DFT results

Q: What does rev-vdW-DF2 give for an ordered monolayer of the thiol C2H6S (R-SH → RS* + ½ H2, R = ethyl) on clean Au(111) (Γ = 4.58 molecules nm⁻², 1/cell) (remark: without the metal adatoms that real thiolates bind; without the herringbone reconstruction)?
A: The mean count of surface attachment bonds is 2 per molecule and the average S(molecule)–Au(surface) bond distance is 2.47 Å.

Task: estimate the rev-vdW-DF2 result for an ordered monolayer of the alkene C4H8 (Si-H* + R-CH=CH2 → Si-CH2CH2R*, R = ethyl) on Si(111) surface whose outermost atoms are each bonded to one terminal H (Γ = 5.21 molecules nm⁻², 2/cell).
Answer: mean count of surface attachment bonds 1 per molecule and average C(molecule)–Si(surface) bond distance 1.92 Å

Q: What does rev-vdW-DF2 give for an ordered monolayer of the thiol C12H10S (R-SH → RS* + ½ H2, R = biphenyl-4-yl) on clean Mo(110) (Γ = 4.77 molecules nm⁻², 2/cell)?
A: The mean count of surface attachment bonds is 3 per molecule and the average S(molecule)–Mo(surface) bond distance is 2.45 Å.

Q: What does rev-vdW-DF2 give for an ordered monolayer of the carboxylic acid C7H6O2 (R-COOH → RCOO* + ½ H2, R = phenyl) on bare W(110) (4.04 molecules per nm², 2 per cell)?
A: The mean count of surface attachment bonds is 2 per molecule and the average O(molecule)–W(surface) bond distance is 2.08 Å.